Compound; Space group; Case; Theory; Remark; E_vac − E_CBM [eV]; lab value
Sc5GaN6; C2/m; (100) surface, 20.3 Å film; vdW-DF2; -; 3.36; -
Mg4TeSe3(11-20) surface; R3m; t_film = 10.8 Å; PBEsol; -; 3.54; -
Al2CO; Ima2; (100) surface, 7.9 Å film; HSE06; -; 4.23; -
HfSnO4; P21/m; (010) surface, 5.2 Å film; RPBE; -; 3.78; -
As2S3; P-1; sheet, 2L; PBE+D3(BJ); -; 3.57; -
SnCd2Se2Te(11-20) surface; P3m1; t_film = 4.2 Å; PBE; -; 3.34; -
In2TeSe; R3m; sheet, 1 layer; PBE0@PBE; doubtful; 3.88; -
K2BrI; P4/mmm; (110) surface, 11.9 Å film; PBE; -; 1.95; -
Zn2SSe; Pmc21; (010) surface, 6.8 Å film; PBEsol; -; 3.93; -
LiCl (lithium chloride); P6_3mc; (11-20) face, t_film = 9.8 Å; r2SCAN+D4; -; 1.28; -
BiSb (bismuth antimonide); R3m; (11-20) face, t_film = 6.7 Å; LAK; -; 4.19; -
quartz-type GeO2(0001) surface; -; t_film = 7.6 Å; PBEsol; -; 5.45; -
6H-ZnS(10-10) surface; -; t_film = 4.4 Å; PBE; -; 4.22; ZnS (zincblende, F-43m): electron affinity = 3.9 eV
4H-SiC(10-10) surface; P6_3mc; film thickness: 10.7 Å, termination: H; r2SCAN; -; 2.22; -
Sc3InN4; R-3m; (11-20) surface, 6.5 Å film; PBE; -; 3.03; -
NaHS; -; (100) film, ~11 Å thick, indexed on the ordered crystal's axes, outermost Na replaced by Li; LDA; -; 3.13; -